{"formula": "tetragonal PbTiO₃", "sg": "P4mm", "case": "Re-on-Ti substitution", "xc": "r2SCAN", "remark": "the spin is unsure", "m_loc(Re), q = 0, PAW-sphere projection [Bohr magnetons]": 2.21}